We ran PBEsol on tetragonal KVF$_{2}$Cl$_{2}$ [P4/mmm] and found that its cell volume per atom is 19.7 A^3/atom.